First-principles data

* gas-phase EI fragmentation AlCl2(OH) + e⁻ → [AlCl(OH)]⁺ + Cl + 2e⁻: r²SCAN-D4//ωB97X-D3(BJ) (remark: not checked against measurements) thermodynamic threshold (T = 0 K) 12.63 eV
* the gas-phase ion-pair formation e⁻ + Co(C2Me2)(CO)(NO) → Co(CO)(NO)⁻ + MeC≡CMe⁺ + e⁻, C2Me2: 2-butyne: ωB97M-V//ωB97X-D3(BJ) (remark: not checked against measurements; spin-contaminated) thermodynamic threshold (T = 0 K) 9.25 eV
* gas-phase dissociative ionization e⁻ + C3H8 → iPr⁺ + H + 2 e⁻, parent molecule: propane: CCSD(T)//ωB97X-D3(BJ) thermodynamic threshold (T = 0 K) 11.57 eV
* gas-phase ion-pair formation e⁻ + GaH(NMe2)2 → Ga(NMe2)2⁺ + H⁻ + e⁻: r²SCAN-D4//ωB97X-D3(BJ) (remark: not checked against measurements) thermodynamic threshold (T = 0 K) 8.98 eV
* the gas-phase ion-pair formation e⁻ + MoMeF2 → MoMeF⁺ + F⁻ + e⁻: r²SCAN-D4//ωB97X-D3(BJ) (remark: not checked against measurements) thermodynamic threshold (T = 0 K) 10.31 eV
* gas-phase EI fragmentation pathway WCl5(NH2) + e⁻ → WCl4(NH2) + Cl⁺ + 2e⁻: B2GP-PLYP-D3(BJ)//ωB97X-D3(BJ) (remark: not checked against measurements) thermodynamic threshold (T = 0 K) 15.00 eV
* gas-phase dissociative ionization e⁻ + AlCpH → AlCp + H⁺ + 2 e⁻: PBE0-D3(BJ)//ωB97X-D3(BJ) (remark: not checked against measurements) thermodynamic threshold (T = 0 K) 14.84 eV
* gas-phase dissociative ionization e⁻ + Co(CO)(NO)(NCMe) → Co(NO)(NCMe)⁺ (rearranged) + CO + 2 e⁻, NCMe: acetonitrile: B2GP-PLYP-D3(BJ)//ωB97X-D3(BJ) (remark: not checked against measurements; a ground state's spin is unsure) thermodynamic threshold (T = 0 K) 7.84 eV